First-principles data

At the PBE level, Co2IrSi6 (cobalt iridium silicide) in I4/mmm shows a crystallographic density D_x of 6.450 g cm⁻³, an avg. NN distance r_NN of 2.337 angstrom, an a of 3.820 angstrom, a c of 16.88 angstrom and an average Ir-site bond length (8 nearest neighbors) of 2.475 angstrom.